Simulation summary

A (010) slab of LaBiO$_{2}$Se (#11) (t$_{film}$ = 6.1 Å) was studied in GGA-PBEsol, where its VBM depth below vacuum equals 4.30 eV.
Within HSE06, Vac$_\text{Te}^{0}$ in Rb$_{2}$TeN$_{2}$ (#15) (calculated in a cell of 30 atoms) is found to have a computed largest spacing between adjacent energy levels near the Fermi level of 2.045 eV, a computed HOMO-LUMO gap of 0.279 eV, a M$_{tot}$ per cell of 2 μ_B and a highest spin moment of any atom of 0.098 μ_B.
Within HSE06, the (010) surface of MgHgZnS3 (Imm2) (4.0 Å film) is found to have an electron affinity (EA) of 3.51 eV.
Within r²SCAN, a (010) slab of Sr$_{2}$SbSnP (#11) (t$_{film}$ = 17.6 Å) is found to have a VBM depth below vacuum of 3.90 eV.